Compound, Space group, Theory, E_form [eV/atom], lab value
rhombohedral Sb2Te3, -, r2SCAN+D4, -0.13, "formation enthalpy = -56.5 kJ/mol (rhombohedral, 298 K)"
BiTa2TeSe3, "R3m, #160", r2SCAN+rVV10, -0.66, -
SrPb2F6, "I4/mmm, #139", r2SCAN, -3.12, -
ThIrC, "P42/mmc, #131", r2SCAN, -0.63, -
Nb2BeBP, "P-6m2, #187", r2SCAN, -0.84, -
Cd3(SeO3)2(SeO4), "P21, #4", r2SCAN, -1.07, -
Rh2IrPt4Cu2, "Immm, #71", r2SCAN+rVV10, -0.06, -
NaPd2Sb, Fm-3m, r2SCAN, -0.41, -
Ti2In5, "P4/mbm, #127", r2SCAN, -0.25, -
Ba2SeCl2, "P-3m1, #164", r2SCAN+rVV10, -2.74, -
NaBa2TcH6, Fm-3m, PBEsol, -0.45, -
SrBeI4, I41/a, r2SCAN+rVV10, -1.24, -
Li2(NH2)Br, "Cmm2, #35", HSE06+D3, -0.92, -
SiOS, Cmc21, r2SCAN, -1.85, -
BaMg2CoH7, "P3m1, #156", r2SCAN+rVV10, -0.34, -
Ba3Sc2O5Cl2, "I4/mmm, #139", r2SCAN, -3.37, -
LiMgGa, "P3m1, #156", PBEsol, -0.20, -
LiNbMoO6, "R3, #146", r2SCAN, -2.46, -
BeTh2O4Se, "Pbcm, #57", HSE06, -3.33, -
ZnBe4S5, "Cmc21, #36", HSE06, -1.13, -
Sc2NF, "R-3m, #166", r2SCAN, -2.30, -
PtAlP, F-43m, r2SCAN, -0.63, -
Tm2PtO2S2Cl2, P-3m1, vdW-DF-cx, -2.33, -
NaMg2F5, Cmmm, r2SCAN, -3.56, -
BeAlF5, "C2/c, #15", r2SCAN+rVV10, -3.74, -
Zr2CoCu, "Fm-3m, #225", r2SCAN, -0.20, -
Ti2MoAl, "Fm-3m, #225", r2SCAN, -0.35, -
CaPd2Ga, "Fm-3m, #225", r2SCAN, -0.61, -
SrPt, "Cmcm, #63", r2SCAN, -0.87, -
BiInTe, "R-3m, #166", r2SCAN+rVV10, -0.26, -
SrRu2O6, "P-31m, #162", r2SCAN, -1.67, -
Ba5Zr5Ge2S19, "P21, #4", r2SCAN, -1.78, -